Simulation summary

We ran r2SCAN+rVV10 on Hf(NO3)4 adsorbed on a full inhibitor layer of bis(dimethylamino)dimethylsilane (bound by SiMe2(NMe2)2 + H* → SiC4H12N* + C2H7N; 2.1 per nm²) on amorphous SiO2 with 4.1 OH per nm² (1.45 nm² cell) (remark: one patch of a glass that a learned potential made; the slab has a lower form) and found that its minimum O(molecule)–Si(surface) distance is 3.23 angstrom, its elevation of the precursor's Hf above the highest non-hydrogen atom of the undisturbed layer is 1.5 angstrom and its net Bader charge of the adsorbed molecule is -0.05 e.
When butylphosphonic acid adsorbed on clean C54-TiSi2(001) (A = 1.57 nm² per cell) is calculated with r2SCAN+rVV10 (remark: the slab has a lower form), the minimum O(molecule)–Si(surface) distance is 1.76 angstrom, the minimum O(molecule)–Ti(surface) distance is 2.07 angstrom, the minimum P(molecule)–Si(surface) distance is 2.36 angstrom, the max. Δd/d_0 of the molecule's P-O bonds on adsorption is 19 % and the net Bader charge of the adsorbed molecule is -1.52 e.
When RuO4 adsorbed on a full inhibitor layer of HCOOH (bound by HCOOH + NH2* → CHO2* + NH3; 4.3 per nm²), less one molecule per cell, on non-crystalline Si3N4 with 4.3 surface NH2 and 4.3 surface NH per square nanometer (A = 1.16 nm² per cell) is calculated with r2SCAN+rVV10 (remark: one patch of a glass that a learned potential made; the slab has a lower form), the minimum O(molecule)–Si(surface) distance is 2.87 angstrom, the elevation of the precursor's Ru above the highest non-hydrogen atom of the undisturbed layer is 0.1 angstrom and the net Bader charge of the adsorbed molecule is -0.15 e.